GaAl₃As₃Sb (R3m) / GFN1-xTB (tight binding) / lowest optical phonon frequency at Γ (imaginary shown as negative) 25.53 1/cm
Mg2C3 (C2/m), +3% biaxial strain in the (100) plane / PBEsol / calculated VBM–CBM gap 1.06 eV
bismuth arsenate (I4₁/a) / r2SCAN / lowest optical phonon frequency at Γ (imaginary shown as negative) 77.30 1/cm
ordered Zr₀.₅Ti₀.₅B₂ (P6/mmm) / r2SCAN (remark: doubtful: two programs disagree under PBEsol) / phonon resistivity ρph parallel to c at T = 300 K 7.705 uOhm cm
Cd3MnSe4 (R3m) / r²SCAN+rVV10 (remark: not the ground state) / electron effective mass m* 0.09 m_0
HfZr₂Ru₃ (P4/mmm) / MS0 / cell volume per atom 17.0 Å³/atom
CaCo₂P₂ (I4/mmm) / PBEsol (remark: without LO-TO splitting) / maximum zone-center phonon frequency (no LO-TO splitting) 375 1/cm
WPtAg (P4/nmm) / TM / density of states within about 0.2 eV of the Fermi energy 0.402 states/eV per atom
W₇Cu (C2/m) / SevenNet-0 (machine-learned potential) / incompressibility 294 GPa
Sn₄CdTe₅ (I4/m) / PBEsol / lowest optical phonon frequency at Γ (imaginary shown as negative) 17.15 1/cm
Al₄AsS₃ (I4/mmm), [001] axis strained uniaxially by +2.4% / CHGNet 0.3.0 (machine-learned potential) / cell volume per atom 19.0 Å³/atom
Ta₄N₂PAs (P6̄m2) / MACE-MPA-0 (machine-learned potential) (remark: without LO-TO splitting) / maximum zone-center phonon frequency (no LO-TO splitting) 374 1/cm